Computed values

Ga2S2Te (I41md); SevenNet-l3i5 (machine-learned potential); volume 27.2 Å^3/atom
SrLaPSe (R3m); LAK; volume 30.4 Å^3/atom